Computed values

TaAs (I41md), biaxially strained by -1.5% in the (110) plane | PET-OMat-S (machine-learned potential) | total energy per atom referenced to zero strain: 10.70 meV/atom | mean biaxial stress (tension positive): -6.587 GPa
Sb2S3, sheet, +0.5% biaxial strain in its plane | PET-OMat-S (machine-learned potential) | total energy per atom referenced to zero strain: 0.337 meV/atom | average in-plane stress σ_2D (+ tensile, − compressive): 0.399 N/m
Ta3AlC2 (P63/mmc), uniaxially strained by -0.75% along [0001] | SevenNet-l3i5 (machine-learned potential) | total energy per atom referenced to zero strain: 0.433 meV/atom | axial stress under uniaxial loading (tensile positive): -1.380 GPa
Hf2Rh (I4/mcm), biaxially strained by +1% in the (100) plane | PET-OMAD-S (machine-learned potential) | total energy per atom referenced to zero strain: 1.208 meV/atom | mean biaxial stress (tension positive): 1.045 GPa
ZrPtSi (Pnma), [100]–[001] shear strain: +0.75% | PET-OMat-S (machine-learned potential) | total energy per atom referenced to zero strain: 0.287 meV/atom | stress in shear: 0.738 GPa
Bi2O3 (Fd-3m), -0.5% biaxial strain in the (111) plane | PET-OMAD-S+D3(BJ) (machine-learned potential) | total energy per atom referenced to zero strain: 0.266 meV/atom | mean biaxial stress (tension positive): -0.521 GPa
wurtzite AlSb, uniaxially strained by -1.5% along [0001] | PET-OMat-S (machine-learned potential) | total energy per atom referenced to zero strain: 1.937 meV/atom | axial stress under uniaxial loading (tensile positive): -1.390 GPa
Sr4ScNbO8 (C2/m), uniaxially strained by -0.5% along [010] | PBE | total energy per atom referenced to zero strain: 0.279 meV/atom | axial stress under uniaxial loading (tensile positive): -1.078 GPa
LaYO3 (P3m1), biaxially strained by -1.2% in the (0001) plane | PBEsol | total energy per atom referenced to zero strain: 3.664 meV/atom | mean biaxial stress (tension positive): -3.270 GPa
ScMg2Se3F (P-6m2), biaxially strained by -1.5% in the (0001) plane | PBEsol | total energy per atom referenced to zero strain: 4.969 meV/atom | mean biaxial stress (tension positive): -2.903 GPa
ZrGeO4 (I-4m2), +3% biaxial strain in the (110) plane | PBEsol | total energy per atom referenced to zero strain: 14.93 meV/atom | mean biaxial stress (tension positive): 6.471 GPa
Sc4InN5 (R-3m), biaxially strained by -3% in the (0001) plane | MACE-MPA-0 (machine-learned potential) | total energy per atom referenced to zero strain: 32.56 meV/atom | mean biaxial stress (tension positive): -15.54 GPa
LiNbO3 (C2/m), -0.5% biaxial strain in the (001) plane | PBEsol | total energy per atom referenced to zero strain: 0.709 meV/atom | mean biaxial stress (tension positive): -1.311 GPa
KBiZr2O6 (Pmm2), uniaxially strained by +2.4% along [010] | MACE-MPA-0 (machine-learned potential) | total energy per atom referenced to zero strain: 3.881 meV/atom | axial stress under uniaxial loading (tensile positive): 3.349 GPa
Mg2ZnO3 (I4/mmm), +1.6% (001) biaxial strain, out-of-plane dimension fixed | SevenNet-0 (machine-learned potential) | total energy per atom referenced to zero strain: 5.316 meV/atom | mean biaxial stress (tension positive): 5.234 GPa
Pd2Au3Cu2Si3 (P2/m), +1.6% strain along [010], no Poisson relaxation | PBEsol | total energy per atom referenced to zero strain: 2.165 meV/atom | axial stress under uniaxial loading (tensile positive): 2.926 GPa
Na6AsPSe8 (P-4), biaxially strained by +0.75% in the (001) plane | MACE-MPA-0 (machine-learned potential) (remark: doubtful) | total energy per atom referenced to zero strain: 0.346 meV/atom | mean biaxial stress (tension positive): 0.286 GPa
Sr2HfTiO6 (P4/mmm), -1% uniaxial strain along [100] | PET-OMat-S (machine-learned potential) | total energy per atom referenced to zero strain: 0.997 meV/atom | axial stress under uniaxial loading (tensile positive): -2.454 GPa
LiLaPbP2 (Pmmm), biaxially strained by -2.25% in the (001) plane | vdW-DF-cx (remark: doubtful) | total energy per atom referenced to zero strain: 10.91 meV/atom
ScCu2InO4 (P-3m1), -2% uniaxial strain along [1-100] | MACE-MPA-0+D3(BJ) (machine-learned potential) | total energy per atom referenced to zero strain: 2.549 meV/atom | axial stress under uniaxial loading (tensile positive): -3.024 GPa
Li2TaNbO6 (C2), biaxially strained by -1% in the (100) plane | r2SCAN | total energy per atom referenced to zero strain: 1.307 meV/atom | mean biaxial stress (tension positive): -1.485 GPa
Rb2MnSe2 (Ibam), +5.4% shear strain between [010] and [100] | PET-OMat-S (machine-learned potential) | total energy per atom referenced to zero strain: 2.376 meV/atom | stress in shear: 0.403 GPa
Ge3SiO8 (C2/m), +2.25% uniaxial strain along [100] | PET-OMat-S+D3(BJ) (machine-learned potential) | total energy per atom referenced to zero strain: 2.762 meV/atom | axial stress under uniaxial loading (tensile positive): 4.603 GPa
KAgTe (P4/nmm), uniaxially strained by +0.5% along [100] | PBEsol | total energy per atom referenced to zero strain: 0.099 meV/atom | axial stress under uniaxial loading (tensile positive): 0.215 GPa
Ti8Al4CN3 (P2/m), biaxially strained by +1% in the (001) plane | PET-OMAD-S (machine-learned potential) | total energy per atom referenced to zero strain: 2.390 meV/atom | mean biaxial stress (tension positive): 2.897 GPa
rutile TiO2, uniaxially strained by +1% along [001] | GFN1-xTB (tight binding) | total energy per atom referenced to zero strain: 0.715 meV/atom | axial stress under uniaxial loading (tensile positive): 2.431 GPa
Pb3ZrTi2O9 (Pmm2), biaxially strained by +1% in the (001) plane | r2SCAN | total energy per atom referenced to zero strain: 1.428 meV/atom | mean biaxial stress (tension positive): 1.763 GPa
KSrCO3F (P-6m2), +1.5% uniaxial strain along [0001], other dimensions held | PET-MAD-S 1.6+D3(BJ) (machine-learned potential) | total energy per atom referenced to zero strain: 1.215 meV/atom | axial stress under uniaxial loading (tensile positive): 1.594 GPa
SnGe (P3m1), biaxially strained by +1% in the (0001) plane | PET-OMAD-S (machine-learned potential) | total energy per atom referenced to zero strain: 1.661 meV/atom | mean biaxial stress (tension positive): 0.923 GPa
MgZnO2 (Cmmm), biaxially strained by +1.6% in the (001) plane | PET-OMAD-S (machine-learned potential) | total energy per atom referenced to zero strain: 2.535 meV/atom | mean biaxial stress (tension positive): 2.114 GPa
Ni4SiGe3 (Pmn21), +3% uniaxial strain along [001] | PET-OMat-S (machine-learned potential) | total energy per atom referenced to zero strain: 3.458 meV/atom | axial stress under uniaxial loading (tensile positive): 2.787 GPa
In2Ga2Se3Te (P3m1), -0.8% biaxial strain in the (0001) plane | PET-MAD-S 1.6+D3(BJ) (machine-learned potential) | total energy per atom referenced to zero strain: 1.085 meV/atom | mean biaxial stress (tension positive): -0.764 GPa